First-principles data

## LaCO3F [P-62m], +3.6% shear strain between [0001] and [11-20]
HISS+SOC results
calculated direct band gap: 8.135 eV

## Bi3SbO2S4 [Cm, monoclinic]
r²SCAN+D3(BJ)-ATM results
calculated direct band gap: 1.835 eV